the reaction (CH3)2NNH2* → CH3N(CH2)NH2* + H* on Rh(111) precovered with 9.9 F per nm² (1.01 nm² cell) was studied in optB88-vdW//rev-vdW-DF2 (remark: the same calculation in rev-vdW-DF2 missed its lab check on clean surfaces' barriers; any barrier to entering the layer is left out), where its energy of the transition state relative to the gas-phase reactant equals -2.78 eV.

Within HSE06 on r2SCAN geometries, an O atom (bonded to 3 In and 1 Ga; 3.38 Å from the defect) at an O vacancy holding one H (charge +1; as H on metal; the missing O was bonded to 1 Ga and 3 Zn; nearest metals Zn at 1.8 Å, Zn at 2.0 Å, Zn at 2.3 Å, Ga at 2.9 Å and Zn at 3.4 Å) in amorphous In-Ga-Zn oxide (In:Ga:Zn = 2:1:3) (remark: such values missed their lab check; a learned potential made the glass) is found to have a quadrupole coupling C_Q of ¹⁷O of -2.52 MHz.

Cs adatom on free-standing monolayer 2H-MoS2 was studied in HSE (remark: such sites, shapes and spins missed their lab check), where its net spin moment (charge +1) equals 0.0 μB, its distance from the Cs atom to its nearest neighbour, S (charge +1) equals 3.61 Å, its height of the Cs atom above the sheet's outer atomic plane (charge +1) equals 3.11 Å and its Bader charge of the Cs atom (charge +1) equals 0.94 e.

Random substitution of titanium by niobium in TiSi2 (Fddd) (concentration 19% on the titanium sublattice, 6.2 per 100 sites overall) was studied in LDA on PBEsol geometries, where its density of states at the Fermi level equals 0.29 states/(eV atom).

Within RPBE//rev-vdW-DF2, CH3CH2OH* → CH3CHOH* + H* on Ir(111) at a MeCp precoverage of 1.9 nm⁻² (supercell area of 1.61 nm²) (remark: not checked against measurements) is found to have a reaction energy (each species adsorbed separately) of 0.07 eV.

the reaction of TiFI3 with HF to form TiF2I2 and HI in the gas phase was studied in transition-state theory with Eckart tunneling on PW6B95-D3(BJ)//ωB97X-D3(BJ) (remark: the same calculation in ωB97M-V missed its lab check on rates), where its log10 of the rate constant in cm³ molecule⁻¹ s⁻¹ (100 °C, high-pressure limit) equals -17.6, its log10 of the rate constant in cm³ molecule⁻¹ s⁻¹ (200 °C, high-pressure limit) equals -16.5, its log10 of the rate constant in cm³ molecule⁻¹ s⁻¹ (300 °C, high-pressure limit) equals -15.8 and its log10 of the rate constant in cm³ molecule⁻¹ s⁻¹ (400 °C, high-pressure limit) equals -15.2.

Within r2SCAN ΔSCF on r2SCAN+rVV10 geometries, a surface Ti atom (bonded to 5 O, and to N of the adsorbate; 1.2 Å below the adsorbate-free surface's top heavy atom; one of 2 alike) beside reacted Hf(NMe2)4 (split into C6H18HfN3 (on O and Ti) and C2H6N (on Ti)) on clean rutile TiO2(110) surface (coverage = 0.87/nm2) (remark: its lab check passed, but had no case like this; other products may be lower; less sure for a transition metal in a compound) is found to have an initial-state part of the Ti 2p3/2 shift (relative to the substrate's own line) of 0.17 eV.

An O atom (bonded to 3 In and 1 Zn; 2.70 Å from the defect) at an O vacancy holding one H (charge +1; as H on metal; the missing O was bonded to 3 In; nearest metals In at 2.1 Å, In at 2.2 Å, In at 2.2 Å, In at 3.0 Å and In at 3.5 Å) in amorphous mixed oxide of indium, gallium and zinc in the atomic proportions 4:1:1 was studied in r²SCAN (remark: such values missed their lab check; a learned potential made the glass), where its quadrupole coupling C_Q of ¹⁷O equals -1.17 MHz and its field-gradient asymmetry η equals 0.59.

the reaction CH3CH2I* → CH3CHI* + H* on Mo(110) precovered with 4.5 N(CH3)2 per nm² (1.12 nm² cell) was studied in RPBE//rev-vdW-DF2 (remark: the layer rearranges into a higher form than its reference, and a lower one may exist; the clean surface's value is doubtful; a reactant or product has no intact minimum; further bonds break past the saddle), where its energy of the transition state less that on the clean surface, both relative to the gas equals 3.10 eV.

Within ωB97X-D3(BJ), the reactant complex of the gas-phase ligand exchange Al(CH3)2Cl + SnCl4 → Al(CH3)Cl2 + Sn(CH3)Cl3 (singlet) is found to have an entropy at 298 K and 1 bar relative to the separated reactants of -163.7 J/(mol K), a Cl-Sn distance (additional bond between the two reactants) of 2.64 Å, a Cl-Sn Mayer bond order (additional bond between the two reactants) of 0.50 and a total Hirshfeld charge on the first reactant's atoms of -0.02 e.

A tungsten-for-hafnium substitution (W_Hf) in ferroelectric orthorhombic HfO2 (q = -1, S = 3/2, approximately C1 symmetry) was studied in HSE (remark: the electron may be partly the host's own), where its net spin on all the Hf atoms equals 0.14 electrons, its net spin on all the O atoms equals 0.63 electrons and its net spin on all the W atoms equals 2.24 electrons.

The band of the B-O stretch of O bonded to B and Si (mixed with the symmetric B-O stretch of OH bonded to B; one mode per cell) at the reacting site before the step B-O-H* + Hf(NMe2)4 → B-O-Hf(NMe2)3* + HNMe2 (earlier: BCl3 binds at O-H and loses Cl as HCl, then H2O replaces the grafted group's Cl with OH, releasing HCl (twice)) on hydroxylated α-cristobalite SiO2(101) (single silanols, 4.9 OH/nm²) (1.6 nm² surface cell) was studied in r2SCAN+rVV10 (remark: not checked against measurements), where its infrared intensity (per cell, field normal to the surface) equals 230 km/mol.